| compound | space group | case | theory | remark | result |
|---|---|---|---|---|---|
| MnPdP | P31m | neutral antisite P on the Mn sublattice (PMn), supercell size: 27 atoms, reference: pure elements | SCAN | doubtful: it includes the strain energy of another functional's geometry | formation energy E_f 2.58 eV |
| RbScHgBr6 | P312 | - | DFT-PBEsol | - | Voigt–Reuss–Hill shear modulus 3.58 GPa; VRH-averaged elastic modulus E 9.82 GPa; single-crystal elastic constant C11 25.97 GPa; single-crystal elastic constant C12 15.88 GPa; single-crystal elastic constant C13 9.86 GPa |